| crystal | symmetry | system | theory | result |
|---|---|---|---|---|
| HgSSrTe | Cmc2₁ | - | G₀W₀@r²SCAN (with r²SCAN's spin-orbit coupling added) | calculated least direct gap by G0W0 with spin-orbit coupling 1.48 eV; calculated excess of the least direct gap over the band gap by G0W0 with spin-orbit coupling 0.01 eV |
| BrCl₃INb | P2₁ | - | r²SCAN+rVV10 | density 3.49 g/cm³; energy above competing phases 57 meV/atom; cohesive energy 3.47 eV/atom |
| As₂Ge₂MgS₂ | P-3m1 | - | r²SCAN+rVV10 | electron mass in the lightest direction 0.27 mₑ; electron mass in the heaviest direction 0.57 mₑ; density-of-states mass of the electrons 1.28 mₑ; electrons' distance to the next band at their edge 0.82 eV; electrons' least distance to the next band, among the states near their edge 0.60 eV; distance from the electrons' edge to the other spin's 0.00 eV |
| Pd₅ZnSe (palladium zinc selenide) | P4/mmm | - | r²SCAN+rVV10 | highest plasma frequency of any direction 3.62 eV; difference between the highest and the lowest plasma frequency 1.02 eV |
| rhombohedral cesium lead fluoride | - | - | r2SCAN | largest coupling of a shear thickness vibration 28.5 % |
| Nb₄FeSi (niobium iron silicide) | P4/mcc | wavelength: 633, thickness: 200 | r2SCAN | least plasma energy over polarisations 1.76 eV; ratio of the second-greatest to the greatest of the three principal plasma energies 0.73; reflectance at 633 nm 58 %; plasmonic quality −ε1/ε2 at 633 nm 0.00; lightness L* 81; redness a* 0.00 |
| CsSbN2 | C2/c | - | HSE06 | calculated least direct gap 2.58 eV |
| CaSiB5 | P4mm | - | a learned potential, harmonic, on a structure that the potential relaxed and DFT didn't | lowest optical phonon at Γ (negative if imaginary) by a learned potential 167 cm⁻¹; highest phonon at Γ without the LO shift by a learned potential 1205 cm⁻¹; lowest phonon among the waves that double the cell (negative if imaginary) by a learned potential 50 cm⁻¹; most imaginary phonon (negative, or 0 if there is none) by a learned potential 0 cm⁻¹; top of the phonon spectrum by a learned potential 1205 cm⁻¹; mean phonon frequency by a learned potential 527 cm⁻¹ |
| MgAg4Cd3 | R-3m | wavelength: 633, thickness: 10 | PBEsol | mean absorption of a small sphere in water from 400 to 700 nm 12.7 μm² per μm³; mean absorption of a small sphere in water from 700 to 1350 nm 2.6 μm² per μm³; mean ε2 of the transitions between bands from 800 to 2500 nm 24.5 |
| chalcopyrite ZnSnP2 | I-42d | - | r²SCAN+rVV10 | magnetic moment 0.00 μB/atom |
| NaCdAs (sodium cadmium arsenide) | P4/nmm | - | r²SCAN+rVV10 | magnetic moment 0.00 μB/atom |
| intermetallic TiNb₁₀Cu | P4mm | - | PBEsol with the coupling to phonons | Sommerfeld coefficient γ 87.22 mJ/(mol K²) |